Simulation summary

With HSE06 + spin-orbit coupling, we obtain for the junction between Zn₀.₂₅Cd₀.₇₅S₀.₅Se₀.₅ and Hg₀.₁₂₅Mg₀.₈₇₅S₀.₃₁₂₅Se₀.₆₈₇₅ on InP(001) a conduction band lineup (Hg₀.₁₂₅Mg₀.₈₇₅S₀.₃₁₂₅Se₀.₆₈₇₅ measured from Zn₀.₂₅Cd₀.₇₅S₀.₅Se₀.₅) of 0.578 eV, a valence band lineup (Zn₀.₂₅Cd₀.₇₅S₀.₅Se₀.₅ measured from Hg₀.₁₂₅Mg₀.₈₇₅S₀.₃₁₂₅Se₀.₆₈₇₅) of 0.361 eV, a calculated bandgap of Zn₀.₂₅Cd₀.₇₅S₀.₅Se₀.₅ of 1.846 eV and a calculated bandgap of Hg₀.₁₂₅Mg₀.₈₇₅S₀.₃₁₂₅Se₀.₆₈₇₅ of 2.784 eV.

Calculations on the junction between β-Al₀.₅In₀.₂₅Ga₁.₂₅O₃ and β-Ga₂O₃ on β-Ga₂O₃(2̄01) with a dielectric-dependent hybrid + spin-orbit coupling yield a conduction band lineup (β-Ga₂O₃ measured from β-Al₀.₅In₀.₂₅Ga₁.₂₅O₃) of -0.281 eV, a calculated bandgap of β-Al₀.₅In₀.₂₅Ga₁.₂₅O₃ of 5.183 eV and a calculated bandgap of β-Ga₂O₃ of 5.050 eV.

With a dielectric-dependent hybrid + spin-orbit coupling, we obtain for the junction between Sr₀.₅Pb₀.₅HfO₃ and SrHfO₃ on SrHfO₃(001) (remark: this method failed a lab check: barrier for electrons) a conduction band lineup (SrHfO₃ measured from Sr₀.₅Pb₀.₅HfO₃) of 0.960 eV.

Calculations on the junction between GaP and In₀.₃₁₂₅Al₀.₆₈₇₅P on GaP(001) with HSE06 + spin-orbit coupling yield a conduction band lineup (In₀.₃₁₂₅Al₀.₆₈₇₅P measured from GaP) of -0.452 eV, a valence band lineup (GaP measured from In₀.₃₁₂₅Al₀.₆₈₇₅P) of 0.217 eV, a calculated bandgap of GaP of 2.218 eV and a calculated bandgap of In₀.₃₁₂₅Al₀.₆₈₇₅P of 1.983 eV.